TiHf2Zr3Ge2P [Ama2] by MACE-MPA-0 (machine-learned potential) -> transverse speed of sound in a polycrystal 3.067 km/s, elastic Debye temperature 384.7 K
Mn3SrO4 [P4/mmm] by r2SCAN meta-GGA (remark: doubtful) -> spin polarisation near the Fermi level -8.43 %